Computed values

At the hybrid DFT (HSE06) level, the Co1 P1 Pd1 (100) surface (P4/nmm, tetragonal) (8.9 Å thick) shows a theoretical band-gap energy of 0.00 eV.

According to hybrid DFT (HSE06), the Al5 Cu1 Mn4 (110) surface (P4/mmm, tetragonal) (5.8 Å thick) has a theoretical band-gap energy of 0.00 eV.

At the HSE06+D3 level, Hf2 Pt2 S3 Se5 (Cm, monoclinic) shows a theoretical band-gap energy of 1.21 eV.

According to N12-SX, Na3LiWO5 (P-1) has a theoretical band-gap energy of 5.32 eV.

At the HSE12s level, the B19 TiAu martensite (100) surface (18.4 Å thick) shows a theoretical band-gap energy of 0.00 eV.

At the hybrid DFT (HSE06) level, SrZrAs2O8 (C2/m) shows a theoretical band-gap energy of 5.47 eV.

At the HSE12s level, Ag1 Br1 O2 Sr2 (R-3m, rhombohedral) shows a theoretical band-gap energy of 4.27 eV.

According to SG4, the Ge1 Si1 Sn2 (010) surface (Ama2, orthorhombic) (12.1 Å thick hydrogen-passivated film) (remark: doubtful: the gap is so narrow that the bands may be crossed or inverted) has a theoretical band-gap energy of 0.10 eV.